Computed values

| Formula | Symmetry | Case | Theory | Remark | Result |
|---|---|---|---|---|---|
| CdMg6Ni8Zn | No. 65 | - | MACE-MPA-0 (machine-learned potential) | doubtful: it relaxed to a cell whose proportions differ from the given one's by over 8% | Hill-averaged shear modulus GH 32.51 GPa; Young's modulus (Voigt–Reuss–Hill average) 87.23 GPa; isotropic Poisson ratio (VRH) 0.342; polycrystalline P-wave velocity 4.799 km/s; vt (polycrystal) 2.354 km/s; Debye temperature from elastic wave velocities 326.3 K |
| γ-selenium(IV) oxide | - | +5.4% shear strain between [001] and [100] | HSE06+D3(BJ) | - | calculated direct band gap 5.258 eV |
| Co7Rh2Ru3 | No. 156 | - | BEEF-vdW | doubtful: it includes the strain energy of another functional's geometry | ΔEf 0.1 eV per atom |
| Bi4Ir4S3Te | No. 146 | - | MACE-MPA-0+D3(BJ) (machine-learned potential) | - | volume per atom 21 A^3/atom |